Simulation summary

According to GGA-PBE, MnCoPtPd (No. 25) (-0.5% uniaxial strain along [100]) has a longest center-to-vertex distance in the Mn coordination polyhedron of 2.785 Å and a mean ε_trans of 0.133 %. According to GGA-PBEsol, LaMnSi2 (No. 63) (+1% biaxial strain in the (010) plane) has a longest center-to-vertex distance in the Mn coordination polyhedron of 2.392 Å and a perpendicular strain ε_⊥ along the (010) normal of -0.785 %. According to GGA-PBE, Mn3Fe2RuAs3 (No. 38) has a longest center-to-vertex distance in the Mn coordination polyhedron of 2.881 Å. According to GGA-PBE, ReMn2Cu3Al6 (No. 12) (+3% uniaxial strain along [001]) has a longest center-to-vertex distance in the Mn coordination polyhedron of 3.391 Å and a mean ε_trans of -0.894 %. According to GGA-PBE, Mn2AlO4 (No. 74) (+0.5% biaxial strain in the (001) plane) has a longest center-to-vertex distance in the Mn coordination polyhedron of 2.171 Å and a perpendicular strain ε_⊥ along the (001) normal of -0.441 %. According to rev-vdW-DF2, MnNiCl2I2 (Cm) (+2.4% uniaxial strain along [001]) has a longest center-to-vertex distance in the Mn coordination polyhedron of 2.529 Å and a mean ε_trans of -0.621 %. At the GGA-PBE level, MnFe2 (No. 65) (+1.5% biaxial strain in the (001) plane) shows a longest center-to-vertex distance in the Mn coordination polyhedron of 2.888 Å and a perpendicular strain ε_⊥ along the (001) normal of -1.066 %. At the GGA-PBEsol level, MoMn5Ir2 (Amm2) (-1.6% biaxial strain in the (010) plane) shows a longest center-to-vertex distance in the Mn coordination polyhedron of 2.809 Å and a perpendicular strain ε_⊥ along the (010) normal of 1.327 %. According to GGA-PBE, MnPtNi2 (No. 47) (-0.5% uniaxial strain along [001]) has a longest center-to-vertex distance in the Mn coordination polyhedron of 2.697 Å and a mean ε_trans of 0.160 %. At the GGA-PBEsol level, Mn2CoO3 (No. 71) (-1.6% biaxial strain in the (001) plane) shows a longest center-to-vertex distance in the Mn coordination polyhedron of 2.133 Å and a perpendicular strain ε_⊥ along the (001) normal of 2.021 %. According to GGA-PBE, MnCoPdNi (No. 47) (-3% biaxial strain in the (100) plane) has a longest center-to-vertex distance in the Mn coordination polyhedron of 2.630 Å and a perpendicular strain ε_⊥ along the (100) normal of 3.923 %. At the GGA-PBE level, NbMnP (No. 62) shows a longest center-to-vertex distance in the Mn coordination polyhedron of 2.914 Å.